{"formula": "MnSe", "sg": "P4/nmm", "xc": "r²SCAN+rVV10", "electron DOS mass mde [m0]": 2.1, "conduction band effective density of states Nc at room temperature [per cm³]": 7.5e+19, "energy offset of the next same-spin conduction band [eV]": 0.00, "hole effective mass [m0]": 0.91, "effective hole mass for density of states calculations [m0]": 1.5, "VB effective density of states at room temperature [per cm³]": 4.5e+19}
{"formula": "TlHS4", "sg": "P-1", "xc": "r²SCAN+rVV10 shifted to the HSE06 gap", "calculated energy difference ΔE (absorption onset minus band gap) [eV]": 0.27, "photon energy hν at the 10 per micron onset of direct absorption [eV]": 2.90, "589 nm absorption coefficient due to k-conserving transitions [per μm]": 0.00, "ideal solar cell efficiency for a 0.5 μm thick absorber with direct absorption only [%]": 7.5}
{"formula": "ScNi₂Ir", "sg": "P4/mmm", "xc": "r²SCAN", "absolute local spin moment on Ni including SOC [μB]": 0.49, "absolute local spin moment on Ir including SOC [μB]": 0.20, "net spin magnetisation including spin-orbit coupling [μB per formula unit]": 0.93}
{"formula": "CaGe2O5", "sg": "Pbam", "xc": "r²SCAN", "C11 [GPa]": 218, "C12 [GPa]": 108, "C13 [GPa]": 89.4, "C22 [GPa]": 354, "C23 [GPa]": 116, "C33 [GPa]": 348}